Simulation summary

Q: What does HISS + transition-state theory with r2SCAN prefactors give for O vacancy in amorphous Ga–Zn–O with a cation ratio Ga:Zn of 1:5 (150-atom sample no. 3) (remark: a learned potential made the glass; not checked against measurements)?
A: The activation energy of the defect's diffusivity (charge +2, 100 to 400 °C) is 1.71 eV and the log10 of the diffusivity's Arrhenius prefactor in cm²/s (charge +2, 100 to 400 °C) is -1.7.

Task: estimate the r2SCAN with HSE06 band edges result for a Co interstitial (Co_i) in wurtzite BeO in P63mc (in the growth that favours it most, with chemical potentials relative to the elements of 0 eV for Co) (remark: a lower state may be missing; not checked against measurements).
Answer: formation energy with Fermi level at valence band top (charge +1) 3.40 eV, formation energy with Fermi level at valence band top (charge 0) 9.90 eV, formation energy with Fermi level at valence band top (charge -1) 16.95 eV, formation energy with Fermi level at valence band top (charge -2) 25.76 eV and formation energy with Fermi level in mid gap 8.18 eV

Q: What does transition-state theory on PBE0-D3(BJ) give for the gas-phase reaction V(OEt)4 + H2O → V(OH)(OEt)3 + EtOH (remark: not checked against measurements; the saddle lies below the separated products; the barrier from the reactants' complex may be much higher)?
A: The log10 of the rate per molecule in s⁻¹ under 100 Pa of the co-reactant (200 °C) is -0.6, the log10 of the rate per molecule in s⁻¹ under 100 Pa of the co-reactant (300 °C) is -0.3 and the log10 of the rate per molecule in s⁻¹ under 100 Pa of the co-reactant (400 °C) is 0.0.

Task: estimate the HSE06 hybrid DFT result for the F-vacancy pair (F_i–V_Si) in diamond cubic Si (charge -1, spin 1, about C3v symmetry, nucleus: Si with 3 Si at 2.33 to 2.36 Å, with the most spin, mean of 3 alike) (remark: the isotropic part lacks core polarization).
Answer: principal ²⁹Si hyperfine value (smallest in size) -218 MHz, principal ²⁹Si hyperfine value (middle in size) -218 MHz and principal ²⁹Si hyperfine value (largest in size) -276 MHz